the gas-phase reaction AlEt2Cl + NH3 → AlEt2(NH2) + HCl by ωB97M-V//PBE0-D3(BJ) in PySCF (remark: not checked against measurements) => reaction enthalpy at 298 K 72.5 kJ/mol
otherwise H-covered Si(110), loss peak (mostly the Si-H stretch of SiH bonded to Ge and two Si) in the infrared difference spectrum (after less before, reacting groups only, field normal to the surface, 20 cm-1 line width) of the step SiH4(g) → SiH3* + H* (at two bonded surface atoms (bare Ge and bare Ge)), 1.3 nm² cell by r2SCAN+rVV10 (remark: the product may have lower forms) => harmonic wavenumber 2128 cm-1
free pair of neutral barium and hafnium atoms, minimum-energy electronic state among those found by scalar-relativistic r2SCAN => highest occupied orbital energy (0.9 Å apart) -3.95 eV, highest occupied orbital energy (1 Å apart) -3.82 eV, highest occupied orbital energy (1.1 Å apart) -3.76 eV, highest occupied orbital energy (1.2 Å apart) -3.84 eV, highest occupied orbital energy (1.3 Å apart) -3.73 eV, highest occupied orbital energy (1.4 Å apart) -3.70 eV
clean W(110), reaction HfCl4 → HfCl3* + Cl* at a full inhibitor layer of trimethylamine (bound by NMe3 → C3H8N* + ½ H2; 3.4 per nm²), less one molecule per cell,, lateral cell area 1.48 nm², under 10 Pa of gas by transition-state theory on optB88-vdW//r2SCAN+rVV10 (remark: not checked against measurements; the inhibitors move aside, over an unknown barrier; the product can fall back, so it assumes a further step that takes 1 s; with estimated vibrations) => log10 of the net rate per site in s⁻¹, ignoring competing reactions (150 °C) 2.6, log10 of the net rate per site in s⁻¹, ignoring competing reactions (250 °C) -0.5, log10 of the net rate per site in s⁻¹, ignoring competing reactions (350 °C) -2.7